First-principles data

- (001)-oriented freestanding β-Ga2O3 (C2/m) film 6 cation layers thick, indexed with a = 12.2 Å, b = 3.0 Å, c = 5.8 Å, (2×1) slab, each surface with 2 adsorbed HCl per 37 Å²: r²SCAN on r²SCAN+rVV10 geometries (remark: not checked against measurements; sensitive to the arrangement of H) magnitude of the vacuum potential step across the slab 0.00 eV
- Rh in Fm-3m, cubic, freestanding 1.14-nm-thick (100)-oriented thin film, thickness: 6 atomic layers, top-side adsorbate: ordered N at 6.9 atoms/nm², temperature: 300 K, transport direction: [011]: r²SCAN (remark: not checked against measurements) ballistic conductance normalised to width 21.1 G₀/nm, area-normalized ballistic conductance 1.43 ×10¹⁵ S/m², ballistic conductance per unit area relative to bulk 0.619, electrical conductivity normalized to the bulk value for the same constant relaxation time 0.379, ballistic conductance normalized to the clean-film value in the same crystallographic direction 0.777
- Cu3Sn in P63/mmc, hexagonal, DFT-r2SCAN optimised crystal structure: LAK ⟨vF⟩ 10.9 ×10⁵ m/s
- Al(CH3) adsorbed on the Al/Ni-terminated (110) surface of NiAl precovered with Al at 12.8 nm⁻², surface cell area 0.94 nm²: r²SCAN+rVV10//rev-vdW-DF2 (remark: the same calculation in rev-vdW-DF2 missed its lab check on clean surfaces) formation energy, ΔE_form, using solid Al, CH4 gas and H2 gas as references 0.01 eV, adsorption energy difference from the bare surface (positive if weaker) 0.40 eV
- In-Ga-Zn oxide (amorphous, 4:2:3 metal atomic ratio), In atom (bonded to 5 O; to 6 O without the defect; 2.96 Å from the defect) at interstitial H (charge +1; as a hydroxyl; nearest metals Zn at 2.3 Å, Zn at 2.6 Å, Zn at 2.7 Å, In at 2.8 Å and In at 2.8 Å): HSE06 on r²SCAN geometries (remark: such values missed their lab check, which had only other elements; a learned potential made the glass) ¹¹⁵In nuclear quadrupole coupling constant (C_Q) 290 MHz
- amorphous Si2N2O (1.7 NH2/nm², 3.4 OH/nm², 3.4 NH/nm²), reaction N-H* + Si2H6 → N-SiH2(SiH3)* + H2, 1.18 nm² supercell: ωB97M-V//r²SCAN+rVV10 (remark: r2SCAN+rVV10 missed its lab check on barriers; its edge-sharing tetrahedra may be unusually reactive; one patch of a glass that a learned potential made; the slab has a lower form) activation energy Ea referenced to the adsorbed state 1.70 eV, ΔETS (vs. separated reactants) 1.15 eV
- Cl at an interstitial site in amorphous In-Zn oxide (In:Zn = 1:3 at. ratio), EF at the CBM, referenced to ½Cl2: HISS (remark: a learned potential made the glass; not checked against measurements) std. dev. of formation energy over sites, q = -1 0.23 eV
- gaseous MoCp(allyl)(CO)2: ωB97M-V//PBE0-D3(BJ) ground-state spin multiplicity, M = 2S + 1 1
- vacancy-compensated In-doped Pca2₁ ZrO2, In on 6.25% of cation sites and vacancies on 1.56% of O sites, fully relaxed, one Zr30In2O63 SQS, uniform shift-across (SA) switching path through Pbcm, O passing through the cation planes: r²SCAN+rVV10 volume per cation at the transition state 33.40 Å3, computed energy band gap (at the transition state) 3.78 eV
- zinc-blende InP in F-43m, interstitial C: DD-RSH-CAM (remark: a lower state may be missing; this method missed its lab check) maximum stable charge state 2 e, lowest stable defect charge state 0.00 e
- amorphous SiO2 with a surface Si-CH3 density of 4.1 nm⁻², C atom (in C3H6O; bonded to O and 2 C, and to C of the surface) of reacted acetone (turned into C4H9O (with CH3 from the slab, on Si)), at a coverage of 0.69/nm²: HSE06 ΔSCF on r²SCAN+rVV10 geometries (remark: its lab check passed, but had no case like this; one small patch, and a learned potential made the glass; other products may be lower) C 1s BE (vs. E_vac of the adsorbate-free surface, one-point calibration to experiment) 292.01 eV
- t-Hf0.5Zr0.5O2:Lu (P42/nmc) with 6.25% Lu on the cation sublattice and 1.56% charge-compensating V_O on the O sublattice, epitaxial constraint: polar phase (111), biaxial strain -2%, orientation of lowest energy for this phase, 1 SQS, Hf15Zr15Lu2O63: LDA (remark: not checked against measurements) computed energy band gap (counting any defect levels) 3.96 eV
- gas-phase reaction H2O + Si(NH2)4 → NH3 + Si(OH)(NH2)3, second reactant: a molecular model of an amino group; surface modeled: silicon nitride: transition-state theory with Eckart tunneling on ωB97M-V//ωB97X-D3(BJ) (remark: not checked against measurements) log10 of the per-collision reaction probability at 100 °C in the high-pressure limit -14.5, log10 of the per-collision reaction probability at 200 °C in the high-pressure limit -12.4, log10 of the per-collision reaction probability at 300 °C in the high-pressure limit -10.9, log10 of the per-collision reaction probability at 400 °C in the high-pressure limit -9.9
- bare Mo(110), H2O adsorbed on a full inhibitor layer of butanal (bound by butanal → C4H7O* + ½ H2; 5.9 per nm²), 1.54 nm² cell: r²SCAN+rVV10 (remark: the reference surface relaxed to a lower form) supercell dipole moment change due to adsorption, positive when the positive end points to the vacuum -0.14 e Å, change in work function upon adsorption 0.16 eV, zero-point energy correction to the adsorption energy 0.07 eV, ΔS_ads^harm at 250 °C, 1 bar -121 J/(mol K)
- gas-phase reaction AlF2I → AlF2 + I: rev-vdW-DF2//PBE0-D3(BJ) (remark: not checked against measurements) reaction enthalpy at 298 K 312.8 kJ mol⁻¹
- D023 Al3Zr, DFT-r2SCAN optimised crystal structure: PBEsol + Boltzmann transport with a constant mean free path (remark: the same calculation in r2SCAN missed its lab check) apparent charge-carrier density from the modulus of the mean Hall constant at 295 K 5.47 ×10²² cm⁻³, carrier Hall mobility normalised to a mean free path of 1 nm at 295 K 0.597 cm²/(V s)
- Ir_4 on clean RuAl(110), lowest-energy isomer identified, without surface reaction: r²SCAN+rVV10 (remark: this method missed its lab check; a larger cell may hold a lower, longer shape; the program warned about an electronic state; the slab's magnetism may be an artefact) −E_form per atom of the adsorbed cluster, relative to isolated adatoms (positive = stable) 0.55 eV, detachment energy of one atom to an isolated adatom 0.78 eV, E_form per atom (vs. bulk metal) 0.96 eV, average energy per atom needed to remove all atoms of the cluster from the surface to vacuum as free atoms 6.61 eV, dissociation energy into adsorbed 2-atom and 2-atom clusters 0.53 eV
- amorphous Al2O3 with 7.2 OH per nm², reaction [C5H7O2]* + AlMe2(OiPr) → Me* + [C5H7O2]AlMe(OiPr)* (AlMe2(OiPr) = isopropoxodimethylaluminium) at a full inhibitor layer of acetylacetone (enol) (bound by Hacac + OH* → C5H7O2* + H2O; 3.6 per nm²), less one molecule per cell,, 1.11 nm² cell: r²SCAN+rVV10 (remark: one patch of a glass that a learned potential made; the slab has a lower form) shorter reacting Al-O distance at the transition state 1.85 Å, longer reacting Al–O bond distance at the saddle point 2.74 Å, shorter reacting C-Al distance at the transition state 2.04 Å, longer reacting C–Al bond distance at the saddle point 2.64 Å
- amorphous In-Ga oxide (In:Ga = 3:1), O atom (bonded to 3 In and 1 Ga; 3.87 Å from the defect) at interstitial H (charge -1; as a hydroxyl; nearest metals In at 2.5 Å, In at 2.7 Å, In at 2.7 Å, In at 2.7 Å and In at 2.8 Å): LAK on r²SCAN geometries (remark: such values missed their lab check; a learned potential made the glass; it may ionize in a larger cell; metals trap two of the electrons, and in HSE06 such forms are almost never as stable as charge +1) ¹⁷O C_Q -1.54 MHz
- an adatom of O on free-standing monolayer 1T-PtS2: rev-vdW-DF2 favoured charge state q for EF in the middle of the gap 0.00 e
- In-Ga-Zn oxide (amorphous, 1:3:6 metal atomic ratio), 10 O atoms (those within 4 Å of the defect) at interstitial H (charge -1; as H on metal; nearest metals Zn at 1.7 Å, Zn at 1.7 Å, Ga at 2.6 Å, Zn at 2.7 Å and Ga at 3.0 Å): r²SCAN (remark: not checked against measurements; a learned potential made the glass; usually not the lowest form at this charge; without the cell's charged background, about 0.2 eV higher per unit of positive charge) average initial-state O 1s core-level binding energy shift relative to the same atoms in the defect-free structure -0.14 eV
- InGaZnO4 in the amorphous state, O atom (bonded to 1 In, 1 Ga and 1 Zn; 3.58 Å from the defect) at interstitial H (charge +1; as a hydroxyl; nearest metals Zn at 2.5 Å, Zn at 2.5 Å, In at 2.6 Å, In at 2.8 Å and In at 3.1 Å): r²SCAN (remark: not checked against measurements; a learned potential made the glass; includes a lasting rearrangement of the glass; without the cell's charged background, about 0.2 eV higher per unit of positive charge; with the core hole its sign may differ) initial-state O 1s core-level binding energy shift relative to the O average in the defect-free film -0.06 eV, initial-state chemical shift of the O 1s XPS binding energy from the same atom's defect-free value 0.05 eV
- H_i near the o-Hf0.5Zr0.5O2(100)/a-SiO2 interface, 4.1 Å into the orthorhombic Hf0.5Zr0.5O2 from interface 2, bonded to 1 O at charge +1, bonded to 1 Hf + 2 Zr at charge -1: HSE06 (remark: one site in one model; its depth differs with its charge; this method missed its lab check) ε(+1/-1) − E_VBM (orthorhombic Hf0.5Zr0.5O2) 4.20 eV, transition level below conduction band of orthorhombic Hf0.5Zr0.5O2 (+1/-1) 1.37 eV, (+1/-1) charge transition level above the VBM of amorphous SiO2 4.59 eV, thermodynamic transition level (+1/-1), energy below the conduction band minimum of amorphous SiO2 2.88 eV
- gas-phase dissociative electron attachment e⁻ + 4-ClC6H4NH2 → C6H6N (SMILES Nc1cc[c]cc1) + Cl⁻, parent molecule: 4-chloroaniline: CCSD(T)//ωB97X-D3(BJ) (remark: not checked against measurements) thermochemical onset at 0 K 0.63 eV